Calculated properties

crystal, space group, case, functional, result
HfSnO4, I4_1/a, under 8 GPa, r2SCAN, theoretical band gap 4.1 eV
CdZn3O4, Cm, under uniaxial strain of -1% in the [100] direction, PBE, conduction-band effective mass 0.08 m_e
ScInO3, R3c, -1.5% biaxial strain in the (0001) plane, PET-OMAD-S (machine-learned potential), E_strain 4.725 meV per atom; mean biaxial stress (tension positive) -4.396 GPa
K2CaZnF6, P4/mmm, -, PBEsol, lattice parameter a 4.285 Å; lattice parameter c 8.356 Å; crystal density 3.221 g cm⁻³; average nearest-neighbor distance ⟨d_NN⟩ 2.227 Å